DFT results

NiFeCl<sub>6</sub> (C2/m) by HSE06 -> largest magnitude of the magnetisation integrated over one Fe-centred atomic sphere 4.08 μ_B, largest magnitude of the magnetisation integrated over one Ni-centred atomic sphere 1.66 μ_B, largest magnitude of the magnetisation integrated over one Cl-centred atomic sphere 0.36 μ_B